Calculated properties

HgCaSi (Cmcm) by r2SCAN → density of states at the Fermi energy including spin-orbit interaction 0.32 per eV per atom
MnTeS (P2/m) by r2SCAN+rVV10 → density of states at the Fermi energy including spin-orbit interaction 0.31 per eV per atom
Mg2Pt6B (P4/mmm) by r2SCAN → density of states at the Fermi energy including spin-orbit interaction 0.47 per eV per atom, E_coh with spin-orbit coupling 5.08 eV/atom
PtRuNiTa (Pmmm) by r2SCAN → density of states at the Fermi energy including spin-orbit interaction 0.37 per eV per atom, E_coh with spin-orbit coupling 6.34 eV/atom
Ir3Ni2Mg3B (P-62m) by r2SCAN → density of states at the Fermi energy including spin-orbit interaction 0.61 per eV per atom, E_coh with spin-orbit coupling 4.69 eV/atom
Ca3Au9Sb2 (Immm) by r2SCAN → density of states at the Fermi energy including spin-orbit interaction 0.32 per eV per atom
UMn3Na4S8 (R-3m) by r2SCAN → density of states at the Fermi energy including spin-orbit interaction 0.15 per eV per atom
PdNi3TiZrHfAs4 (Pm) by r2SCAN → density of states at the Fermi energy including spin-orbit interaction 0.14 per eV per atom
HfTa3Si2 (Fmm2) by r2SCAN → density of states at the Fermi energy including spin-orbit interaction 0.56 per eV per atom, E_coh with spin-orbit coupling 6.97 eV/atom
Ga2AuPtLa (P4/nmm) by r2SCAN → density of states at the Fermi energy including spin-orbit interaction 0.55 per eV per atom
PaCs5O6 (C2/m) by r2SCAN+rVV10 → density of states at the Fermi energy including spin-orbit interaction 0.29 per eV per atom
Au2YCa (Amm2) by r2SCAN → density of states at the Fermi energy including spin-orbit interaction 0.49 per eV per atom
In3AuBa3Ge2 (P-62m) by r2SCAN → density of states at the Fermi energy including spin-orbit interaction 0.33 per eV per atom
Zr4C2TeSe (P-6m2) by r2SCAN → density of states at the Fermi energy including spin-orbit interaction 0.20 per eV per atom
MnInZrTe3 (Cmcm) by r2SCAN+rVV10 → density of states at the Fermi energy including spin-orbit interaction 0.39 per eV per atom
AgGa5Sn (P4/mmm) by r2SCAN → density of states at the Fermi energy including spin-orbit interaction 0.42 per eV per atom
Pd7Bi (Fm-3m) by r2SCAN → density of states at the Fermi energy including spin-orbit interaction 1.12 per eV per atom
La2SbTe (P4/mmm) by r2SCAN+rVV10 → density of states at the Fermi energy including spin-orbit interaction 0.41 per eV per atom
Bi4ZnBa4 (P42/nmc) by r2SCAN+rVV10 → density of states at the Fermi energy including spin-orbit interaction 0.74 per eV per atom
SnNbTa (I4mm) by r2SCAN → density of states at the Fermi energy including spin-orbit interaction 0.39 per eV per atom
AmTh4O10 (I4/mmm) by r2SCAN → density of states at the Fermi energy including spin-orbit interaction 0.14 per eV per atom
BaRhIrAs2 (I-4m2) by r2SCAN → density of states at the Fermi energy including spin-orbit interaction 0.54 per eV per atom
In2Au2AgMg5 (P4/mbm) by r2SCAN → density of states at the Fermi energy including spin-orbit interaction 0.32 per eV per atom
Au2Pd3Y2 (C2/m) by r2SCAN → density of states at the Fermi energy including spin-orbit interaction 0.34 per eV per atom
ZnIrCa6 (Amm2) by r2SCAN → density of states at the Fermi energy including spin-orbit interaction 0.69 per eV per atom, E_coh with spin-orbit coupling 2.75 eV/atom
GaIrNi2 (F-43m) by r2SCAN → density of states at the Fermi energy including spin-orbit interaction 1.22 per eV per atom
AlCuPtBa (R3m) by r2SCAN → density of states at the Fermi energy including spin-orbit interaction 0.54 per eV per atom
Pt4Sr3As4 (Immm) by r2SCAN → density of states at the Fermi energy including spin-orbit interaction 0.31 per eV per atom
TiW2Mn (F-43m) by r2SCAN → density of states at the Fermi energy including spin-orbit interaction 0.53 per eV per atom, E_coh with spin-orbit coupling 5.75 eV/atom
NaCl-type mercury polonide by r2SCAN+rVV10 → density of states at the Fermi energy including spin-orbit interaction 0.64 per eV per atom
PdNi2Hf2 (P4/mbm) by r2SCAN → density of states at the Fermi energy including spin-orbit interaction 0.60 per eV per atom
IrMo5Ta6 (Immm) by r2SCAN → density of states at the Fermi energy including spin-orbit interaction 0.50 per eV per atom